## rhombohedral BiAlO3 [R3c]
vdW-DF-cx results
computed largest gap near EF: 2.980 eV
computed occupied-unoccupied gap: 2.980 eV

## Fe2P-type Pt2Ge, palladium dopant on a platinum site (PdPt) (10-fold site), 8.33% Pd
GGA-PBEsol results
unit-cell parameter a: 6.767 Å
c: 3.449 Å
⟨d⟩ from the doped site to its 10 NNs: 2.715 Å
per-atom volume change ΔV/V0: -0.412 %

## La6Co2Pd [P-31m], (11-20) surface, 3.5 Å film
HSE results
computed electronic band gap: 0.00 eV

## Ca2Ru2O7 [Imma, no. 74], cobalt dopant on a ruthenium site (CoRu) (site 1 of 2), 1 in 8
GGA-PBEsol results
energy of substitution: 0.92 eV

## Zr2TiIr2In3 [Amm2], (010) surface, 6.4 Å film
PBEsol+DMFT results
highest long-lived on-site d-electron moment in the paramagnetic (PM) phase: 0.141 μB
max. instantaneous d moment: 1.557 μB
quasiparticle mass renormalization: 1.041

## Sr4Zn [Pm-3m], neutral Sr vacancy (12-fold site), 35-atom cell, Sr-rich
GGA-PBEsol results
E_form: 0.71 eV

## Fe5Co3B4 [Cm, no. 8]
MS1 results
DOS within ~0.4 eV of EF: 0.502 states/eV per atom
spin polarization near the Fermi level: -37.65 %
maximum site-projected spin moment: 2.582 μB

## SnTiO3, isolated sheet
TM results
valence band maximum below the vacuum level: 5.47 eV